reactant complex of the gas-phase ligand exchange Rh(CH2CHCH2)3 + Al(N(CH3)2)3 → Rh(CH2CHCH2)2(N(CH3)2) + Al(CH2CHCH2)(N(CH3)2)2, singlet; ωB97X-D3(BJ); rhodium–carbon distance for the bond that the reaction cleaves: 2.13 Å; Rh-C Mayer bond order (bond broken by the reaction): 1.77; aluminum–nitrogen distance for the bond that the reaction cleaves: 1.78 Å; Al-N Mayer bond order (bond broken by the reaction): 1.11; separation of the rhodium and nitrogen atoms between which the reaction forms a bond: 4.65 Å; Rh–N Mayer BO (bond made in the reaction): 0.00
transition state for gas-phase ligand exchange between Rh(CH₂CHCH₂)(CO)₂ and In(CH₃)₃ to give Rh(CH₃)(CO)₂ and In(CH₂CHCH₂)(CH₃)₂, singlet path; ωB97X-D3(BJ); length of the breaking Rh–C bond: 2.19 Å; Rh-C Mayer bond order (breaking bond): 1.31; length of the breaking In–C bond: 2.41 Å; In-C Mayer bond order (breaking bond): 0.36; forming Rh–C bond length: 2.28 Å; Mayer bond order (MBO) of the Rh–C bond being formed: 0.67
gas-phase protolysis Rh(EtCp)(chd) + HCOOH → Rh(HCOO)(chd) + EtCpH, EtCpH: 1-ethylcyclopentadiene, chd: 1,3-cyclohexadiene; ωB97X-D3(BJ); first reactant's reacting Rh–C bond length: 2.21 Å; BO_Mayer(Rh–C) of the reacting bond in reactant 1: 1.84; Rh partial charge in the first reactant (Hirshfeld scheme): 0.33 e; separation between the H and O atoms of the second reactant's reacting bond: 0.97 Å; BO_Mayer(H–O) of the reacting bond in reactant 2: 0.95